First-principles data

Calculations on a C atom (in C3H9Si; bonded to 3 H and Si) of reacted SiMe3Cl (split into C3H9Si (on Ru) and Cl (on Ru)) on bare Ru(0001) slab (coverage 0.99 per nm²) with PBEsol ΔSCF on r2SCAN+rVV10 geometries (remark: not checked against measurements; other products may be lower) yield a core-level C 1s binding-energy shift (relative to C bonded to 3 H and Si in gaseous SiMe3Cl, after adding the adsorbate-free surface's work function) of -1.47 eV. With RPBE ΔSCF on r2SCAN+rVV10 geometries, we obtain for a C atom (bonded to H and 2 C, and to 2 Mo of the surface; one of 2 alike) of intact adsorbed (2,4-dimethylpentadienyl)(ethylcyclopentadienyl)ruthenium on bare Mo(110) slab (coverage 0.89 per nm²) (remark: not checked against measurements; partly dissociated, with a bond stretched by over 18%) a core-level C 1s binding-energy shift (relative to C bonded to H, 2 C and Ru in gaseous Ru(EtCp)(dmpd), 1.43, 1.43 and 2.19 Å from its heavy neighbours, after adding the adsorbate-free surface's work function) of -1.07 eV. With PBEsol ΔSCF on r2SCAN+rVV10 geometries, we obtain for a C atom (in C8H10O2Ru; bonded to 3 H and C; 3.3 Å above the adsorbate-free surface's top heavy atom) of the adsorbed product of the step Ru(dmbd)(CO)3 → Ru(dmbd)(CO)2* + CO* (dmbd = 2,3-dimethylbutadiene) on clean TiN(100) (coverage 0.86 per nm²) (remark: not checked against measurements; the product may have lower forms) a core-level C 1s binding-energy shift (relative to C bonded to 3 H and C in gaseous Ru(dmbd)(CO)3, after adding the adsorbate-free surface's work function) of -2.76 eV. Calculations on a C atom (in C9H24HfN3; bonded to 3 H and N; one of 3 alike) of the adsorbed product of the step Si-H* + Hf(NEtMe)4 → Si-Hf(NEtMe)3* + HNEtMe on Si(111), with one H on each top Si atom (coverage 0.87 per nm²) with r2SCAN ΔSCF on r2SCAN+rVV10 geometries (remark: not checked against measurements; the product may have lower forms) yield a core-level C 1s binding-energy shift (relative to C bonded to 3 H and N in gaseous Hf(NEtMe)4) of -0.09 eV, an initial-state part of the C 1s shift (relative to C bonded to 3 H and N in gaseous Hf(NEtMe)4) of 1.15 eV and a final-state (screening) part of the C 1s shift (relative to C bonded to 3 H and N in gaseous Hf(NEtMe)4) of -1.24 eV. Calculations on a C atom (in C6H18N3Sn; bonded to 3 H and N; C-N 1.48 Å; one of 5 alike) of the adsorbed product of the step O-H* + Sn(NMe2)4 → O-Sn(NMe2)3* + HNMe2 on hydroxylated m-HfO2(001) at a bridging OH coverage of 7.6 nm⁻² (coverage 0.95 per nm²) with HSE06 ΔSCF on r2SCAN+rVV10 geometries (remark: not checked against measurements; the product may have lower forms) yield a core-level C 1s binding-energy shift (relative to C bonded to 3 H and N in gaseous Sn(NMe2)4) of -0.78 eV. Calculations on a C atom (in C6H17N2OZr; bonded to 2 H, N and C; one of 2 alike) of the adsorbed product of the step O-Zr(NEtMe)3* + H2O → O-Zr(NEtMe)2(OH)* + HNEtMe (earlier: Zr(NEtMe)4 binds at O-H and loses NEtMe as HNEtMe) on α-cristobalite SiO2(101) with 4.9 single silanols per nm² (coverage 0.61 per nm²) with HSE06 ΔSCF on r2SCAN+rVV10 geometries (remark: not checked against measurements; the product may have lower forms) yield a core-level C 1s binding-energy shift (relative to C bonded to 2 H, N and C in gaseous Zr(NEtMe)4) of -0.16 eV. With PBEsol ΔSCF on HSE06 geometries, we obtain for a C atom (bonded to 1 F at 1.42 Å and 3 Si at 1.85 to 1.89 Å; bonded to the added F; 0.8 Å into the 4H-SiC from the interface) at a C dangling bond (backed by three Si) with added F (charge 0; 0.2 Å into the 4H-SiC from the interface) in a stack of 4H-SiC(11-20)/SiO2 interface structure (remark: atoms' shifts narrowly missed their lab check; one small model of the interface) a core-level C 1s binding-energy shift (relative to the same atom without the defect) of 1.77 eV, an initial-state part of the C 1s shift (relative to the same atom without the defect) of 1.81 eV and a final-state (screening) part of the C 1s shift (relative to the same atom without the defect) of -0.04 eV. With HSE06 ΔSCF on r2SCAN+rVV10 geometries, we obtain for a C atom (bonded to 2 H, C and Ga; one of 2 alike) of intact adsorbed GaEt3 on bare non-crystalline InGaZnO4 (coverage 0.86 per nm²) (remark: not checked against measurements; one small patch, and a learned potential made the glass; partly dissociated, with a bond stretched by over 18%; at best metastable, as a reacted form is lower) a core-level C 1s binding-energy shift (relative to C bonded to 2 H, C and Ga in gaseous GaEt3) of 0.13 eV. Calculations on a C atom (bonded to H and 2 C, and to Ru and Al of the surface; one of 2 alike) of intact adsorbed (benzene)(1,3-cyclohexadiene)ruthenium on clean RuAl(110) (coverage 1.00 per nm²) with r2SCAN ΔSCF on r2SCAN+rVV10 geometries (remark: not checked against measurements; partly dissociated, with a bond stretched by over 18%; at best metastable, as a reacted form is lower) yield a core-level C 1s binding-energy shift (relative to C bonded to H, 2 C and Ru in gaseous Ru(C6H6)(chd), 1.41, 1.42 and 2.24 Å from its heavy neighbours, after adding the adsorbate-free surface's work function) of -1.17 eV, an initial-state part of the C 1s shift (relative to C bonded to H, 2 C and Ru in gaseous Ru(C6H6)(chd), 1.41, 1.42 and 2.24 Å from its heavy neighbours, after adding the adsorbate-free surface's work function) of 1.20 eV and a final-state (screening) part of the C 1s shift (relative to C bonded to H, 2 C and Ru in gaseous Ru(C6H6)(chd), 1.41, 1.42 and 2.24 Å from its heavy neighbours, after adding the adsorbate-free surface's work function) of -2.37 eV. Calculations on a C atom (in C4H12NSi; bonded to 3 H and N; one of 2 alike) of the adsorbed product of the step SiMe2(NMe2)2 → SiMe2(NMe2)* + NMe2* on pristine α-Al2O3(0001) (coverage 0.73 per nm²) with PBEsol ΔSCF on r2SCAN+rVV10 geometries (remark: not checked against measurements; the product may have lower forms) yield a core-level C 1s binding-energy shift (relative to C bonded to 3 H and N in gaseous SiMe2(NMe2)2) of -0.33 eV. Calculations on a C atom (in C2H6N; bonded to 3 H and N; one of 2 alike) of reacted SiMe2(NMe2)2 (split into C4H12NSi (on Ge and Si) and C2H6N (on Si)) on clean, dimerized Si0.5Ge0.5(100) with p(2x2) dimer buckling (coverage 0.82 per nm²) with HSE06 ΔSCF on r2SCAN+rVV10 geometries (remark: not checked against measurements; one random arrangement of the alloy; other products may be lower) yield a core-level C 1s binding-energy shift (relative to C bonded to 3 H and N in gaseous SiMe2(NMe2)2) of -0.69 eV. Calculations on a C atom (bonded to H, O and 2 C) of intact adsorbed iPrOH on bare Ir(111) (coverage 0.98 per nm²) with PBEsol ΔSCF on r2SCAN+rVV10 geometries (remark: not checked against measurements) yield a core-level C 1s binding-energy shift (relative to C bonded to H, O and 2 C in gaseous iPrOH, after adding the adsorbate-free surface's work function) of -0.74 eV.